{"formula": "La8Cu2In", "sg": "C2/m", "xc": "r2SCAN", "interband ε2 (3 eV)": 8.5, "interband ε2 (5 eV)": 5.0}
{"formula": "La2In8Ga", "sg": "P4/mmm", "xc": "r2SCAN", "width of hyperbolic range [eV]": 0.00, "mean interband ε2 from 800 to 2500 nm": 59}
{"formula": "Ca2PtIn8", "sg": "P4/mmm", "xc": "r2SCAN", "resistivity times mean free path along worst axis [×10⁻¹⁶ Ω m²]": 20.8}
{"formula": "C12H23BrO3", "sg": "P-1", "xc": "HSE06", "calculated band gap [eV]": 5.70}
{"formula": "RbAcSiO4", "sg": "P21/m", "xc": "r2SCAN", "electron mass (along [101]) [m_e]": 0.44, "electron mass (along b) [m_e]": 0.45, "electron mass (at 15° from [10−1]) [m_e]": 0.47}
{"formula": "Sc5Ge4", "sg": "C2/m", "xc": "r2SCAN", "elastic constant (C44) [GPa]": 87.5, "elastic constant (C55) [GPa]": 47.1, "elastic constant (C66) [GPa]": 66.0, "elastic constant (C15) [GPa]": -5.6, "elastic constant (C25) [GPa]": 0.3, "elastic constant (C35) [GPa]": -6.7}
{"formula": "SrIr3Si2", "sg": "P6/mmm", "xc": "r2SCAN", "plasma frequency [eV]": 6.01, "rms Fermi velocity [×10⁵ m/s]": 8.14, "resistivity times mean free path [×10⁻¹⁶ Ω m²]": 12.0, "lowest plasma frequency [eV]": 3.47, "highest plasma frequency [eV]": 9.18, "resistivity times mean free path along best axis [×10⁻¹⁶ Ω m²]": 5.60}
{"formula": "eta-W6Fe6C", "xc": "r2SCAN", "nearest neighbours (W–C) [Å]": 2.15, "nearest neighbours (Fe–Fe) [Å]": 2.37}
{"formula": "Ti2NiZn", "sg": "Pmma", "xc": "r2SCAN", "volume [Å³/atom]": 14.4}
{"formula": "Y2AgZnAs2O2", "sg": "P-4m2", "xc": "r2SCAN", "field gradient Vzz (Y) [×10²¹ V/m²]": 7.76, "field gradient's asymmetry (Y)": 0.03, "field gradient Vzz (Ag) [×10²¹ V/m²]": -1.33, "field gradient's asymmetry (Ag)": 0.00, "field gradient Vzz (Zn) [×10²¹ V/m²]": -0.37, "field gradient's asymmetry (Zn)": 0.00}
{"formula": "Y6IrI10", "sg": "P-1", "xc": "r²SCAN+rVV10", "energy above hull [meV/atom]": 0.0, "cohesive energy [eV/atom]": 4.32, "density [g/cm³]": 5.29, "formation energy with spin-orbit coupling [eV/atom]": -1.469}
{"formula": "Ca3Pd2Al2", "sg": "Pbcm", "xc": "r2SCAN", "states at the Fermi level per eV per atom of its element (Ca 3d)": 0.29, "states at the Fermi level per eV per atom of its element (Pd 4d)": 0.13, "states at the Fermi level per eV per atom of its element (Al 3p)": 0.85}